Computed values

Compound & Symmetry & System & Functional & Remark & Result \\
\hline
SrZn$_2$ & P6$_3$/mmc, No. 194 & Mg$_{\mathrm{Zn}}$ (6-fold site), 1 out of 24 & r²SCAN & - & substitution energy 0.42 eV \\
Ba$_2$O$_3$Zn & C2/c, No. 15 & As$_{\mathrm{O}}$ (site 1 of 4), 1 out of 12 & r2SCAN+rVV10 & doubtful & net spin moment of the cell 0.500 μB; largest spin moment on one atom 0.180 μB \\
CoCr$_2$GaO$_6$ & R3, No. 146 & - & PET-OMat-S+D3(BJ) (machine-learned potential) & - & shear modulus (Hill average) 107.6 GPa; Young's modulus (Hill average) 275.1 GPa; elastic constant C11 355.8 GPa; elastic constant C12 146.3 GPa; elastic constant C13 138.6 GPa; elastic constant C33 307.4 GPa \\
Mg4RhAu2Ag & R-3m & Ca substituting for Mg (next to 3 Ag, 4 Au, 6 Mg and 1 Rh), 1 in 16 & MS0 & - & density of states within about 0.4 eV of the Fermi level 0.340 states/eV per atom \\
Ba$_5$CaO$_6$ & C2/m, No. 12 & - & r²SCAN & doubtful & electron effective mass 0.52 electron masses \\
CaPd$_6$Y & P$\bar{6}$m2, No. 187 & Ca$_{\mathrm{i}}$[0], 24-atom host supercell, chemical potentials taken from the elemental phases & HSE06 & doubtful: it includes the strain energy of another functional's geometry & formation energy 3.34 eV \\
SrCa2Te3 & Immm & (001) surface, 13.6 Å film & HSE06 & - & theoretical band gap 2.13 eV \\
elemental iron (Fe) & P6/mmm, No. 191 & (11$\bar{2}$0) surface, 5.7 Å thick & PBEsol & doubtful & magnetic moment 0.85 μB per atom \\
AgIn$_5$La$_6$ & - & (010)-oriented slab, ~8 Å slab cut parallel to {110} of the cubic parent structure, with Sn occupying the outermost In sites & HSE06 & - & work function 3.46 eV \\
Ge$_2$La$_6$STe$_3$ & P$\bar{1}$, No. 2 & Vac$_{\mathrm{La}}$[0] (next to 1 Ge, 2 S and 3 Te), 36-atom host supercell, chemical potentials taken from the elemental phases & PBEsol & - & formation energy 3.20 eV \\
AsITe & P2$_1$/m, No. 11 & 2D slab, 4 monolayers & PBEsol+D3(BJ) & - & theoretical smallest direct gap 0.955 eV \\
Sc2GeSe & P4/mmm & - & PBEsol & - & density of states within about 0.4 eV of the Fermi level 0.285 states/eV per atom; shear modulus (Hill average) 46.84 GPa; Young's modulus (Hill average) 119.3 GPa; Poisson's ratio (Hill average) 0.273; longitudinal speed of sound in a polycrystal 5.457 km/s; transverse speed of sound in a polycrystal 3.048 km/s \\
P$_5$Sb & Cm, No. 8 & As$_{\mathrm{P}}$ (site 2 of 5), 1 out of 30 & PET-OMat-S+D3(BJ) (machine-learned potential) & - & substitution energy 0.05 eV \\
YRhPO & P4/nmm & - & PBEsol & - & volume 15.1 Å³ per atom \\
Cr$_2$Rh & Fd$\bar{3}$m, No. 227 & - & revTPSS & - & density of states within about 0.4 eV of the Fermi level 0.847 states/eV per atom \\
Al$_4$CdP$_3$SbSe & Pm, No. 6 & - & PET-OMAD-S (machine-learned potential) & - & elastic Debye temperature 340.2 K \\
Ba$_2$BiO$_6$Ta & R$\bar{3}$, No. 148 & Al$_{\mathrm{Ta}}$, 1 out of 4 & r²SCAN & - & substitution energy 4.11 eV \\
CuFeO$_3$ & R$\bar{3}$, No. 148 & (0001) surface, 4.5 Å thick & r²SCAN & not the ground state & mean distance to the nearest neighbour 1.852 Å; distance between the film's outermost nuclei 3.005 Å; shortest distance between two atoms 1.851 Å \\
AlAs$_4$Ga$_7$P$_4$ & R3m, No. 160 & - & HSE06 & doubtful: it includes the strain energy of another functional's geometry & formation energy -0.50 eV per atom \\
NpN & Fm-3m & (001) surface, 19.2 Å film & PBEsol & doubtful: differences from other cells or methods may come from unequal k-meshes, smearings or other settings & largest spin moment on one atom 2.705 μB \\
CaIn$_9$Y$_2$ & P4/mmm, No. 123 & Vac$_{\mathrm{In}}$[0] (site 2 of 4), 24-atom simulation cell & HSEsol & doubtful & density of states within about 0.4 eV of the Fermi level 0.419 states/eV per atom \\
CoAg2Cu & Cm & Au substituting for Cu, 1 in 9 & LDA & - & density of states within about 0.4 eV of the Fermi level 0.766 states/eV per atom; spin polarisation near the Fermi level -61.31 %; net spin moment of the cell 14.92 μB; largest spin moment on one atom 1.687 μB \\
Mg$_5$Rh$_6$V & Cmmm, No. 65 & - & N12 & - & volume 14.4 Å³ per atom \\
LiS$_2$Y & I4$_1$/amd, No. 141 & Y$_{\mathrm{Li}}$[0], 32-atom simulation cell & PBEsol & doubtful: the moment doesn't fit the electron count, so bands are partly filled on this k-mesh & theoretical widest gap near the Fermi level 1.272 eV; theoretical gap between filled and empty levels 0.000 eV \\